Computed values

| Formula | Space group | System | Functional | Remark | Result |
|---|---|---|---|---|---|
| Mn2FeGa | - | (110) film, about 8 Å thick, with Al for the outermost Ga | HSE06 | - | N(E) within ~0.2 eV of EF 0.261 states/eV per atom; electron spin polarization in an energy window around EF -17.25 %; maximum local spin moment 3.936 Bohr magnetons |
| PdAuAl4(101) surface | P4/mmm, tetragonal | film 3.4 angstroms in thickness | optB88-vdW | doubtful | N(E) within ~0.2 eV of EF 0.398 states/eV per atom |
| Ca3Mg4Y2(10-11) surface | P-3m1, trigonal | film 12.9 angstroms in thickness | r²SCAN | - | N(E) within ~0.2 eV of EF 1.003 states/eV per atom |
| Sc4TiAs5(110) surface | I4/m, tetragonal | film 11.9 angstroms in thickness | PBEsol | - | N(E) within ~0.2 eV of EF 0.294 states/eV per atom |
| FePt2Ga(100) surface | I4/mmm, tetragonal | film 3.9 angstroms in thickness | PBEsol+SOC | - | N(E) within ~0.2 eV of EF 0.902 states/eV per atom; maximum local spin moment 3.150 Bohr magnetons; max. abs. orbital moment on a single atom 0.090 Bohr magnetons |
| MgInAl | P4/nmm, tetragonal | - | PBEsol | - | N(E) within ~0.2 eV of EF 0.478 states/eV per atom |
| VPd5(100) surface | Cmmm, orthorhombic | film 3.8 angstroms in thickness | LDA | - | N(E) within ~0.2 eV of EF 1.085 states/eV per atom; electron spin polarization in an energy window around EF 50.25 %; maximum local spin moment 0.983 Bohr magnetons |
| VAu | P21/m, monoclinic | - | HSE06 | - | N(E) within ~0.2 eV of EF 0.591 states/eV per atom; average Fermi velocity 4.758 10⁵ m/s |